[r2SCAN] Cu2CdSnS3Se (Cm), neutral S vacancy (site 1 of 2), 32-atom cell, from the pure elements: defect formation energy = 1.81 eV
[HSE06] In6NP5 (Pmm2, orthorhombic), Fe substitutional on In (site 4 of 4), 1 in 12 (remark: doubtful: it includes the strain energy of another functional's geometry): substitution energy = 0.94 eV
[PBEsol] LiLa2TaO6 (R-3, rhombohedral), (11-20) face, 8.5 Å film (remark: doubtful: the cells may differ in a second way, such as a distortion that only some of them made, so their differences needn't come from the stated change): mean distance to the nearest neighbour = 2.006 Å, distance between the film's outermost nuclei = 8.247 Å, shortest distance between two atoms = 1.813 Å
[HSE06] CdSn4Se5 (I4/m) (remark: doubtful: the cell's symmetry or starting geometry may have kept it from a lower structure): computed band gap = 0.34 eV
[r2SCAN] TaRhCu2 (I-4m2), neutral Rh-on-Cu antisite (site 1 of 2), 36-atom cell: density of states within about 0.4 eV of the Fermi level = 0.502 states/eV per atom
[r2SCAN] Sc2NiAl8 (P4/mmm, tetragonal), neutral interstitial Ni, 44-atom cell: density of states within about 0.4 eV of the Fermi level = 0.326 states/eV per atom
[r2SCAN] AgCdAlTe3 (Cm, monoclinic), (010) face, 4.4 Å film: electron affinity = 3.14 eV
[r2SCAN] Li3SrNb4O12 (Im-3, cubic), neutral antisite Sr on the Li sublattice, 40-atom cell, from the pure elements: defect formation energy = -0.60 eV
[LDA] WMo4S4Se6 (Cm, monoclinic): hole mass (harmonic mean over directions) = 0.846 m_e
[PBEsol] Hf4Zr2TiN7 (R3m, rhombohedral): elastic constant C33 = 441.7 GPa, elastic constant C44 = 206.3 GPa, Poisson's ratio (Hill average) = 0.252
[PET-MAD-S 1.6 (machine-learned potential)] NaCdAs (Pnma, orthorhombic), (001) face, 12.0 Å film: surface energy = 0.53 J/m²
[r2SCAN] dicobalt germanide (P4/nmm, tetragonal), (001) face, 5.8 Å film: density of states within about 0.2 eV of the Fermi level = 0.701 states/eV per atom, spin polarisation near the Fermi level = -24.62 %, largest spin moment on one atom = 1.613 μB